Computed values

reaction Pt(PF3)4(gas) + 1/2 Si2H6(gas) ⟶ PtSi(solid) + 4 PF3(gas) + 3/2 H2(gas); r2SCAN+rVV10//rev-vdW-DF2 (remark: this method missed its lab check, putting depositions too far uphill); E_elec(products) − E_elec(reactants) 0.90 eV; Gibbs free energy of reaction at 200 °C and 1 bar partial pressure of each gas -2.15 eV; Gibbs free energy of reaction at 300 °C and 1 bar partial pressure of each gas -2.71 eV; Gibbs free energy of reaction at 400 °C and 1 bar partial pressure of each gas -3.27 eV
gaseous MoBr2(CO)2, name: dibromodicarbonylmolybdenum; binary-encounter-Bethe (BEB) theory on Hartree-Fock orbitals with an ωB97M-V threshold (remark: not checked against measurements; Hartree-Fock's electronic state may differ from DFT's); electron-impact total ionization cross section (TICS) at 10 eV 0.129 Å²; electron-impact total ionization cross section (TICS) at 12 eV 0.741 Å²; electron-impact total ionization cross section (TICS) at 15 eV 2.97 Å²; electron-impact total ionization cross section (TICS) at 20 eV 6.52 Å²; electron-impact total ionization cross section (TICS) at 30 eV 11.7 Å²; electron-impact total ionization cross section (TICS) at 50 eV 15.8 Å²
Si(110) surface with each topmost Si atom bonded to one H atom, etch step (*Si)(*SiH)2SiH + HF(g) → (*Si)(*SiH)2SiF + H2(g) (HF replacing H), 1.25 nm² cell; r2SCAN+rVV10 (remark: its k-points omit Γ, so the gap may be too wide); bottom of the slab's unoccupied states relative to vacuum at the end of the step, with any evolved gas removed -3.37 eV
amorphous InGaZnO4, O atom (bonded to 1 In, 1 Ga and 2 Zn; 3.27 Å from the defect) at an O vacancy holding one H (charge -1; as H on metal; the missing O was bonded to 1 In, 1 Ga and 2 Zn; nearest metals Zn at 1.9 Å, Zn at 2.1 Å, In at 2.7 Å, Ga at 2.7 Å and Zn at 3.1 Å); HSE06 on r2SCAN geometries (remark: such values missed their lab check; a learned potential made the glass; metals trap two of the electrons, and in HSE06 such forms are almost never as stable as charge +1); C_Q(¹⁷O) 2.18 MHz
4H-SiC(000-1) slab with one H atom bonded to each top-layer C atom, surface C atom (bonded to H and 3 Si; level with the surface's top heavy atom; one of 12 alike); r2SCAN on r2SCAN+rVV10 geometries; ground-state QTAIM charge of C -2.10 e; q_Bader(C) with the core hole (hole charge included) -2.03 e
O atom loss from gaseous Hf(O)H to form HfH; ωB97M-V//ωB97X-D3(BJ) (remark: not checked against measurements); BDE(0 K) 7.61 eV
tetragonal (P42/nmc) ZrO2 with Bi on 6.25% of the cation sites and compensating vacancies on 1.56% of the O sites, stress-free, one quasi-random Zr30Bi2O63 cell; LDA (remark: the same calculation in r2SCAN+rVV10 missed its lab check); direction-averaged clamped-strain static permittivity 41.0; lowest principal clamped static permittivity ε^S 23.0; intermediate principal static dielectric constant at constant strain 46.7; largest principal static dielectric constant at fixed strain 53.2
amorphous In-Ga-Zn-O (In:Ga:Zn = 3:1:1), In atom (bonded to 6 O; 3.69 Å from the defect) at an O vacancy holding one H (charge +1; as H on metal; the missing O was bonded to 3 In; nearest metals In at 2.0 Å, In at 2.1 Å, In at 2.2 Å, In at 3.2 Å and Ga at 3.6 Å); r2SCAN (remark: not checked against measurements; a learned potential made the glass; without the cell's charged background, about 0.2 eV higher per unit of positive charge; with the core hole its sign may differ); ΔEB(In 1s, initial state) with respect to the pristine-film In average -0.02 eV; initial-state In 1s core-level shift (CLS) from the same atom's binding energy in the pristine structure 0.03 eV
amorphous HfO2 with 6.7 OH per nm², MoCl5 adsorbed on a full inhibitor layer of ethanol (bound by EtOH + OH* → C2H5O* + H2O; 5.9 per nm²), 1.19 nm² cell; transition-state theory on r2SCAN+rVV10 (remark: not checked against measurements; one patch of a glass that a learned potential made; with estimated vibrations); activation energy for molecular desorption from the Arrhenius equation at 400 °C 0.55 eV; log10(ν_des / s⁻¹) for desorption of the intact molecule at 400 °C 16.5; log10 of the rate coefficient for molecular desorption in s⁻¹ at 250 °C 11.3; log10 of the rate coefficient for molecular desorption in s⁻¹ at 400 °C 12.5; log10 of the rate coefficient for molecular desorption in s⁻¹ at 550 °C 13.2
gaseous FeCp2, name: bis(cyclopentadienyl)iron; ωB97M-V//ωB97X-D3(BJ) (remark: not checked against measurements; the ion is at best metastable); adiabatic electron affinity (EA_a) -0.01 eV; VDE (anion) 0.77 eV
2H-tungsten diselenide, Na at the W position; DD-RSH-CAM; d_min(Na–Se), q = 0 2.65 Å; Δr(Na) from the lattice site, q = 0 0.05 Å; d_min(Na–Se), q = -1 2.65 Å; Δr(Na) from the lattice site, q = -1 0.09 Å; d_min(Na–Se), q = -2 2.65 Å; Δr(Na) from the lattice site, q = -2 0.04 Å
divanadium nitride in P-31m, trigonal, tungsten impurity atoms dissolved, rich limits set by the pure elements or spontaneous vacancies, ignoring other compounds; optB86b-vdW on r2SCAN geometries (remark: the same calculation in r2SCAN missed its lab check; this route is in doubt); equilibrium Ea for V-vacancy-assisted diffusion from the ground-state site, V-rich 5.89 eV; equilibrium activation energy Q for diffusion via V vacancies in the N-rich limit, measured from its lowest-energy site 4.25 eV